Crystal & Symmetry & Functional & Result \\
\hline
hexagonal SnMo₃SiN₅ & P6̄2m & r2SCAN+rVV10 & density 7.35 g/cm³; energy above competing phases 365 meV/atom; cohesive energy 5.43 eV/atom; states at Fermi level 0.52 per eV per atom \\
tetragonal CrTh₂N₄ & I4/mmm & r2SCAN & shear modulus 129 GPa; Young's modulus 325 GPa \\
orthorhombic InGaV₂O₆ & Pnma & r2SCAN+U & volume 11.4 Å³ per atom \\
monoclinic GaMo₃N₅ & Cm & r2SCAN+rVV10 & volume 10.3 Å³ per atom \\